Computed values

Calculations on a vacancy of Si in alpha-quartz SiO2 in P3221 (charge -1, spin 1/2, about C1 symmetry, nucleus: O with 1 O at 1.44 Å and 1 Si at 1.74 Å, part of the defect, 2.92 Å from the atom with the most spin) with r2SCAN on HSE06 geometries (remark: this charge is never the stable one; in a test radical the isotropic part was over 25% off the all-electron value) yield an isotropic part of the ¹⁷O hyperfine tensor of -4.36 MHz and an anisotropic ¹⁷O hyperfine coupling constant b (A∥ = a + 2b) of -7.22 MHz.
Calculations on a Mn-for-Hf substitution (Mn_Hf) in monoclinic HfO2 in P2_1/c, no. 14 (charge -1, spin 2, about C1 symmetry, nucleus: O with 2 Hf at 1.99 to 2.06 Å and 1 Mn at 2.15 Å, 2.15 Å from the atom with the most spin) with PBEsol on HSE06 geometries yield an isotropic part of the ¹⁷O hyperfine tensor of -13.9 MHz, an anisotropic ¹⁷O hyperfine coupling constant b (A∥ = a + 2b) of -2.01 MHz, a ¹⁷O C_Q of -1.21 MHz and a Voronoi spin population of the atom of 0.081 electrons.
With r2SCAN on HSE06 geometries, we obtain for the Ge–vacancy complex (Ge_Al–V_O) in alpha-Al2O3 in R-3c, no. 167 (charge 0, spin 1/2, about C1 symmetry, nucleus: O with 4 Al at 1.86 to 1.99 Å, 3.82 Å from the atom with the most spin) (remark: in a test radical the isotropic part was over 25% off the all-electron value) an isotropic part of the ¹⁷O hyperfine tensor of -34.6 MHz and an anisotropic ¹⁷O hyperfine coupling constant b (A∥ = a + 2b) of -3.90 MHz.